DFT results

[GGA-PBEsol] anatase-type TiO2 with 4 substitutional Sb and 1 vacancy, all on the Ti sublattice, per 12-formula-unit cell, energetically preferred among sampled configurations, mechanically free, P1 structure (remark: not checked against measurements): frequency of the lowest optical mode at Γ in the 35-atom cell without LO-TO splitting = 92 cm⁻¹, highest Γ-point optical phonon frequency (35-atom cell, without LO-TO splitting) = 931 cm⁻¹
[GGA-PBEsol] RP-phase Sr5Ti4O13 with 2 Ca_Sr per 2 f.u., lowest arrangement found, stress-free, space group Cc (remark: not checked against measurements): frequency of the lowest optical mode at Γ in the 44-atom cell without LO-TO splitting = 33 cm⁻¹, highest Γ-point optical phonon frequency (44-atom cell, without LO-TO splitting) = 815 cm⁻¹